## Cs2AuAs in Cmcm
r2SCAN+D3(BJ)-ATM results
theoretical largest spacing between adjacent energy levels near the Fermi level: 1.082 eV
theoretical ε(lowest unoccupied) − ε(highest occupied): 1.082 eV

## Ba2Sr2Ga12AlIn3 in I4mm
PBEsol results
mean atomic volume: 23 A^3/atom